First-principles data

Calculations on the etch step *Zn + *OH + HF(g) + HF(g) → *Zn-F + HF(g) + H2O(g) (HF turning OH into H2O, with a second HF as the proton's relay) on hexagonal wurtzite ZnO(0001) hydroxylated to 5.6 bridging OH per nm² (simulation box with 1.08 nm² in-plane area) with rev-vdW-DF2//r2SCAN+rVV10 (remark: not checked against measurements; the polar slab has an unscreened field) yield a ΔE$_{rxn}$ with reactants and products at infinite separation of -0.37 eV and a ΔE$_{rxn}$ (separated reactants → separated products, best site found) of -0.47 eV.
Calculations on a surface Si atom (bonded to 3 Si, and to Si of the adsorbate; 1.9 Å below the adsorbate-free surface's top heavy atom) beside reacted SiF2 (turned into ClF2Si (with Cl from the slab, on Si)) on chlorine-passivated Si(100)-2×1 surface with a single Cl on every dimer atom (areal coverage of 0.85 per square nanometer) with r2SCAN ΔSCF on r2SCAN+rVV10 geometries (remark: its lab check passed, but had no case like this; other products may be lower) yield a Si 2p3/2 BE (vs. E$_{vac}$ of the adsorbate-free surface, one-point calibration to experiment) of 105.03 eV, a Si 2p3/2 chemical shift referenced to the substrate's own Si 2p3/2 line of 0.10 eV, a Si 2p3/2 core-level shift excluding final-state screening, relative to the same line of the substrate of -0.03 eV and a final-state contribution to the Si 2p3/2 core-level shift relative to the substrate peak of 0.13 eV.
With RPBE//rev-vdW-DF2, we obtain for the step CH$_3$CH(CH$_3$)OH* → CH$_3$CH(CH$_3$)O* + H* on COD-precovered Ru(0001) (1.3 COD/nm²) (1.59 nm² cell, cod: 1,5-cyclooctadiene) (remark: the clean surface's cell may differ in width) a change in apparent activation energy relative to the clean surface, both measured from the gas phase of 0.02 eV.
With LAK on r2SCAN geometries, we obtain for a Zn atom (bonded to 5 O; 3.52 Å from the defect) at interstitial H (charge +1; as a hydroxyl; nearest metals Zn at 2.4 Å, Zn at 2.5 Å, Zn at 2.6 Å, Zn at 2.8 Å and Zn at 2.8 Å) in Ga-Zn-O in the amorphous phase (Ga:Zn at. ratio 1:5) (remark: such values missed their lab check; a learned potential made the glass) an electric quadrupole interaction constant C_Q(⁶⁷Zn) of -11.9 MHz.